First-principles data

SnFr2As2 (Ibam, #72); r2SCAN+rVV10; main component Vzz of the EFG tensor at Fr 16.0 ×10²¹ V/m²; Fr quadrupolar asymmetry parameter ηQ 0.84; main component Vzz of the EFG tensor at Sn -0.89 ×10²¹ V/m²; Sn quadrupolar asymmetry parameter ηQ 0.31; main component Vzz of the EFG tensor at As -20.8 ×10²¹ V/m²; As quadrupolar asymmetry parameter ηQ 0.58
Zn2AuRu (P4/mmm, #123), 99Ru nuclear gamma resonance (NGR) spectrum; r2SCAN; Ru IS vs. Ru metal -0.64 mm/s; e²qQ for Ru 0.15 mm/s; main component Vzz of the EFG tensor at Ru 1.91 ×10²¹ V/m²; Ru quadrupolar asymmetry parameter ηQ 0.00
ZrScY (C2/m, #12); r2SCAN; plasma energy ħω_p 2.36 eV; Fermi velocity vF (rms) 2.28 ×10⁵ m/s; bulk resistivity × electron mean free path 21.5 ×10⁻¹⁶ Ω m²; plasma frequency along the direction where it is lowest 1.80 eV; Drude plasma energy (maximum over directions) 3.07 eV; ρλ along the most favorable axis 13.8 ×10⁻¹⁶ Ω m²
ZnIr4Sc5 (P4/mmm, #123); r2SCAN; mean Sc Bader volume 9.9 Å^3; mean Ir Bader volume 24.4 Å^3; mean Zn Bader volume 21.9 Å^3
TiBaS3 (Cmc2_1, #36); r2SCAN; energy separation between the two highest valence bands 0.35 eV
Zr6GaTe (I4/mmm); r2SCAN; Fermi-level DOS including spin-orbit effects 1.05 per eV per atom
ThBrF3 (Pnma, #62); r2SCAN; mean Th Bader volume 17.2 Å^3; mean Br Bader volume 30.9 Å^3; mean F Bader volume 13.0 Å^3
Gd10Si8O3 (P6/mmm, #191); r2SCAN; total magnetic moment per atom 2.8 μB per atom